Calculated properties

Ga4SnSb2Te [I-4], (100) surface | DFT (r2SCAN) | surface energy γ: 0.64 J/m2
Sc3NSe3 [Pnma, #62], (100) surface plane | DFT (r2SCAN) | surface energy γ: 0.25 J/m2
MgMnTi2O6 [R3, #146], (10-17) surface plane | DFT (r2SCAN) | surface energy γ: 1.11 J/m2
thortveitite-type In2Ge2O7 [C2/m, #12], (20-1) surface plane | DFT (r2SCAN) | surface energy γ: 1.11 J/m2
Ag6(TeO6)(O2) [R-3, #148], (3-1-21) surface plane | DFT (r2SCAN) | surface energy γ: 0.62 J/m2
BaRhSn [Pnma, #62], (101) surface plane | DFT (r2SCAN) | surface energy γ: 0.41 J/m2
AlGeTe3 [R-3, #148], (0001) surface plane | r2SCAN+D4 | surface energy γ: 0.12 J/m2
CaMg2F6 [C2/m, #12], (110) surface plane | DFT (r2SCAN) | surface energy γ: 0.59 J/m2
ErAsTe [Pnma], (102) surface | r2SCAN+rVV10 | surface energy γ: 0.93 J/m2
Zr10In3Bi3 [P-62m, #189], (10-12) surface plane | DFT (r2SCAN) | surface energy γ: 1.41 J/m2
A15 W, (111) surface plane | DFT (r2SCAN) | surface energy γ: 3.94 J/m2; vs experiment: W (Im-3m): mean surface energy 3 J/m²
CuCo4Se8 [F-43m, #216], (111) surface plane, spin polarisation off | DFT (r2SCAN) | surface energy γ: 0.60 J/m2
GaAlO2 [R-3m], (0001) surface | DFT (r2SCAN) (remark: may be polar) | surface energy γ: 1.87 J/m2
HfZrTaW3 [R3m, #160], (0001) surface plane | DFT (r2SCAN) | surface energy γ: 3.14 J/m2
Li4BiFeTe2O12 [P1, #1], (1-10) surface plane | DFT (r2SCAN) (remark: may be polar) | surface energy γ: 1.01 J/m2
Hg6Tl [P4/mmm, #123], (100) surface plane | DFT (r2SCAN) | surface energy γ: 0.25 J/m2
Cs2Te3 [Pnma, #62], (001) surface plane | DFT (r2SCAN) | surface energy γ: 0.14 J/m2
AgMg2InS4 [Cm, #8], (001) surface plane | DFT (r2SCAN) | surface energy γ: 0.51 J/m2
HfTi3N [Pm, #6], (201) surface plane | DFT (r2SCAN) | surface energy γ: 2.08 J/m2
Cu3TaTe3S [R3m, #160], (02-21) surface plane | r2SCAN+rVV10 (remark: may be polar) | surface energy γ: 0.76 J/m2
YCdPb [P-62m, #189], (21-31) surface plane | DFT (r2SCAN) | surface energy γ: 0.60 J/m2
ZrTi2O [Cmmm, #65], (021) surface plane | DFT (r2SCAN) | surface energy γ: 1.99 J/m2
CaTi2SnO6 [Amm2, #38], (001) surface plane | r2SCAN+rVV10 (remark: may be polar) | surface energy γ: 1.22 J/m2
GeSi7 [P-43m], (211) surface | DFT (r2SCAN) | surface energy γ: 1.54 J/m2
YMg2Cr3S8 [R-3m], (01-15) surface | DFT (r2SCAN) (remark: may be polar) | surface energy γ: 0.80 J/m2
CaMnSnO4 [Imma], (103) surface | r2SCAN+U | surface energy γ: 0.97 J/m2
VMo4Si3 [I4/mcm, #140], (100) surface plane | DFT (r2SCAN) | surface energy γ: 2.49 J/m2
spinel CuZr2S4, (310) surface plane | r2SCAN+rVV10 | surface energy γ: 0.96 J/m2
Hf3GaC [Cmcm, #63], (150) surface plane | DFT (r2SCAN) | surface energy γ: 2.18 J/m2
Hf4N [Cmce], (010) surface | r2SCAN+rVV10 | surface energy γ: 2.25 J/m2
Sr2Ca(BO3)2 [C2/c, #15], (11-1) surface plane | DFT (r2SCAN) | surface energy γ: 0.85 J/m2
DyHCl2 [P2_1/m, #11], (10-2) surface plane | r2SCAN+rVV10 | surface energy γ: 0.21 J/m2